Calculated properties

With DFT (LDA), we obtain for CsRb2KH4 [Cmmm] a reciprocal of the direction-averaged inverse hole effective mass of 0.717 m0, a Voigt–Reuss–Hill shear modulus of 8.01 GPa, a Hill Young's modulus E_H of 20.87 GPa, a highest Γ-point phonon frequency of the simulation cell of 753.8 cm^-1, a Rb₃KH₄–Cs₃KH₄ mixing energy (Cmmm endmembers as reference) of -0.865 meV per atom and a Poisson's ratio ν_H in the Hill approximation of 0.303. With r2SCAN+D3(BJ), we obtain for SrMg₂Si₂O₇ [Imm2] (remark: doubtful) a reciprocal of the direction-averaged inverse hole effective mass of 3.400 m0. Calculations on H2BiSbS4 [Cm] with vdW-DF3-opt1 (remark: doubtful) yield a reciprocal of the direction-averaged inverse hole effective mass of 0.503 m0. With DFT-r2SCAN, we obtain for NaAgTe [P6₃/mmc] a reciprocal of the direction-averaged inverse hole effective mass of 0.161 m0. Calculations on CsAuCdSe₂ [Cmme] with MS2 (remark: doubtful) yield a reciprocal of the direction-averaged inverse hole effective mass of 0.721 m0. With DFT-r2SCAN, we obtain for K₂TlTaSe₄ [I4̄2m] (remark: doubtful) a reciprocal of the direction-averaged inverse hole effective mass of 1.076 m0. With DFT-r2SCAN, we obtain for K6O2Te [P-31m] (remark: doubtful) a reciprocal of the direction-averaged inverse hole effective mass of 8.644 m0. Calculations on Mg₂CdZn₂Te₅ [R3m] with vdW-DF-cx yield a reciprocal of the direction-averaged inverse hole effective mass of 0.299 m0. With SOGGA, we obtain for MgCdB4C4 [P2/m] a reciprocal of the direction-averaged inverse hole effective mass of 0.905 m0 and a highest Γ-point phonon frequency of the simulation cell of 1148 cm^-1. Calculations on Pb₂Sn₂Te₃Se [Cm] with DFT-r2SCAN (remark: doubtful) yield a reciprocal of the direction-averaged inverse hole effective mass of 0.088 m0. Calculations on BaIn₂Te₃Se [C2] with rev-vdW-DF2 yield a reciprocal of the direction-averaged inverse hole effective mass of 0.709 m0. With DFT-PBEsol, we obtain for RbMgZnBO₃Br₂ [R3] (remark: doubtful) a reciprocal of the direction-averaged inverse hole effective mass of 2.091 m0. Calculations on MgZn₃O₂S₂ [Pmm2] with HISS yield a reciprocal of the direction-averaged inverse hole effective mass of 0.577 m0 and a highest Γ-point phonon frequency of the simulation cell of 580.8 cm^-1. With DFT-r2SCAN, we obtain for Ca₄SnTe₅ [I4/mmm] a reciprocal of the direction-averaged inverse hole effective mass of 0.105 m0. With DFT-r2SCAN, we obtain for Mg4Sn3GeAs8 [P1] a reciprocal of the direction-averaged inverse hole effective mass of 0.251 m0. With DFT-r2SCAN, we obtain for ZnInGaZrN₄ [Pm] (remark: doubtful) a reciprocal of the direction-averaged inverse hole effective mass of 0.435 m0.